formula  symmetry  theory  remark  alloy formation enthalpy from the P3m1 parent compounds YLuO3 and YAlO3 [meV atom⁻¹]
Al2LuY3O9  P31m  r2SCAN  doubtful: the cell and its end members may not have kept one structure  -83.97